{"formula": "V_O + 2 H near the a-La2O3/a-SiO2 interface", "case": "1.8 Å into the amorphous La2O3 from interface 1", "xc": "HSE", "remark": "one site in one model; the passivant doesn't stay bonded at the defect; its depth differs with its charge; this method missed its lab check", "139La isotropic hyperfine interaction at the main spin-bearing atom, charge state +3 [MHz]": 412.8}